Formula & Symmetry & System & Theory & Remark & Base-10 logarithm of the number of vacancies per host atom needed to bind half of the fluorine atoms at 100 °C & Base-10 logarithm of the number of vacancies per host atom needed to bind half of the fluorine atoms at 400 °C & Base-10 logarithm of the number of vacancies per host atom needed to bind half of the fluorine atoms at 800 °C \\
\hline
tetragonal N5 Ta4 & I4/m, #87 & F at a vacancy trap on the N sublattice, minimum-energy site among the crystallographically distinct N positions & PBEsol on rescaled r2SCAN geometries & not checked against measurements; includes the vacancy's move to another kind of site & -44.1 & -24.4 & -15.2 \\
hexagonal B2 Nb1 & P6/mmm, #191 & F at a vacancy trap on the B sublattice & DFT-r2SCAN & not checked against measurements; the real crystal is probably full of vacancies, unlike this ideal one & -31.0 & -17.6 & -11.4 \\